Crystal, System, Theory, Remark, Result
H/Si(110) at a coverage of one H on every top-layer Si atom, "etch step (*Si)(*SiH)SiI2 + I2(g) → (*Si)SiI3 + *SiHI (I2 breaking the Si-Si chain bond; once the site has reacted with 1 HI), 1.25 nm² supercell", HSE06-D3(BJ)//r2SCAN+rVV10, "its k-points omit Γ, so the gap may be too wide", "computed gap of the thin slab with its surface states (before the step) 2.21 eV; highest occupied level of the slab (before the step, relative to vacuum) -5.83 eV; lowest unoccupied level of the slab (before the step, relative to vacuum) -3.62 eV"
clean a-Al2O3 surface, "etch step CH3Cl(g) → CH3 (on 1 O) + Cl (on 1 Al), with the surface's O-Al and O-Al formed, and O-Al parted (CH3Cl breaking its C-Cl bond), 1.11 nm² supercell", HSE06-D3(BJ)//r2SCAN+rVV10, one patch of a glass that a learned potential made, "computed gap of the thin slab with its surface states (before the step) 5.36 eV; highest occupied level of the slab (before the step, relative to vacuum) -8.05 eV; lowest unoccupied level of the slab (before the step, relative to vacuum) -2.69 eV; computed gap of the thin slab with its surface states (at the transition state) 4.41 eV; computed gap of the thin slab with its surface states (with the products adsorbed) 4.71 eV"
F/Ge(110) at a coverage of one F on every top-layer Ge atom, "etch step (*Ge)GeF3 + HF(g) → *GeH + GeF4(g) (HF breaking the last Ge-Ge back bond; once the site has reacted with 2 F2), 1.36 nm² supercell", HSE06-D3(BJ)//r2SCAN+rVV10, "its k-points omit Γ, so the gap may be too wide", "computed gap of the thin slab with its surface states (before the step) 2.37 eV; highest occupied level of the slab (before the step, relative to vacuum) -7.99 eV; lowest unoccupied level of the slab (before the step, relative to vacuum) -5.62 eV; computed gap of the thin slab with its surface states (at the transition state) 2.32 eV"
(101) face of α-cristobalite (SiO2) bearing 4.9 single silanols (≡Si–OH) per square nanometre, "reaction O-H* + Si(OMe)4 + H2O → O-Si(OMe)3* + MeOH + H2O (first ligand exchange), 1.63 nm² surface cell", r2SCAN+rVV10, the saddle covers only part of the step, computed gap of the thin slab with its surface states (at the transition state) 5.32 eV
(10-10) face of AlN with all outermost Al singly NH2-terminated and all outermost N singly H-terminated, "reaction N-AlEt2* + NH2 → N-AlEt(CH2CH2)* + NH3 (hydrogen abstraction by a radical; following N-H* + AlEt3 → N-AlEt2* + C2H6; the grafted Al is bonded to one N and one NH2 of the surface), 0.93 nm² surface cell", HSE06-D3(BJ)//r2SCAN+rVV10, -, "computed gap of the thin slab with its surface states (before the step) 4.92 eV; highest occupied level of the slab (before the step, relative to vacuum) -6.21 eV; lowest unoccupied level of the slab (before the step, relative to vacuum) -1.29 eV; computed gap of the thin slab with its surface states (at the transition state) 2.70 eV; computed gap of the thin slab with its surface states (after the step, with any gaseous product gone) 3.06 eV; highest occupied level of the slab (after the step, with any gaseous product gone, relative to vacuum) -4.46 eV"
"hydroxylated monoclinic HfO2(-111), with 2.3 terminal OH, 2.3 bridging OH and 2.3 H2O per nm²", "reaction O-H* + TiCl4 → O-TiCl3* + HCl (first ligand exchange), 1.31 nm² cell", HSE06-D3(BJ)//r2SCAN+rVV10, other bonds change too, "computed gap of the thin slab with its surface states (after the step, with any gaseous product gone) 4.48 eV; highest occupied level of the slab (after the step, with any gaseous product gone, relative to vacuum) -8.06 eV; lowest unoccupied level of the slab (after the step, with any gaseous product gone, relative to vacuum) -3.58 eV"
"amorphous Si2N2O terminated with 1.7 NH2, 3.4 OH and 3.4 NH groups per nm²", "etch step (*NH)2(*O)Si(OH) + HF(g) → (*NH)2SiF(OH) + *OH (HF breaking the Si-O back bond), fourfold-coordinated Si, initially 1.62/1.66 Å from its O neighbors and 1.70/1.73 Å from its N neighbors, 1.66 Å bond dissociates, 1.18 nm² simulation cell", HSE06-D3(BJ)//r2SCAN+rVV10, "one patch of a glass that a learned potential made; one site of one small amorphous model; the surface is metastable, as it has a lower form", "computed gap of the thin slab with its surface states (before the step) 5.19 eV; highest occupied level of the slab (before the step, relative to vacuum) -6.25 eV; lowest unoccupied level of the slab (before the step, relative to vacuum) -1.06 eV; computed gap of the thin slab with its surface states (at the transition state) 5.24 eV"
(0001)-oriented beta-Si3N4 with surface concentrations of 6.0 NH2/nm2 and 6.0 NH/nm2, "reaction N-H* + Al2Me6 → N-Al2Me5* + CH4 (first ligand exchange), 1.50 nm² surface cell", HSE06-D3(BJ)//r2SCAN+rVV10, -, "computed gap of the thin slab with its surface states (before the step) 4.14 eV; highest occupied level of the slab (before the step, relative to vacuum) -4.87 eV; lowest unoccupied level of the slab (before the step, relative to vacuum) -0.73 eV; computed gap of the thin slab with its surface states (after the step, with any gaseous product gone) 4.13 eV; highest occupied level of the slab (after the step, with any gaseous product gone, relative to vacuum) -5.28 eV; lowest unoccupied level of the slab (after the step, with any gaseous product gone, relative to vacuum) -1.15 eV"
OH-terminated 4H-SiC(0001) with one OH per surface Si, "reaction O-H* + AlMe3 → O-AlMe2* + CH4 (first ligand exchange), 0.98 nm² surface cell", HSE06-D3(BJ)//r2SCAN+rVV10, on the hexagonally stacked one of this polytype's two terraces, "computed gap of the thin slab with its surface states (before the step) 3.38 eV; highest occupied level of the slab (before the step, relative to vacuum) -6.30 eV; lowest unoccupied level of the slab (before the step, relative to vacuum) -2.92 eV; computed gap of the thin slab with its surface states (at the transition state) 3.37 eV; computed gap of the thin slab with its surface states (after the step, with any gaseous product gone) 3.27 eV; highest occupied level of the slab (after the step, with any gaseous product gone, relative to vacuum) -6.76 eV"